Computed values

- Ga$_2$AlAsTe$_3$(010) surface in Cm, t$_{film}$ = 8.2 Å: hybrid DFT (HSE06) computed smallest direct gap 1.931 eV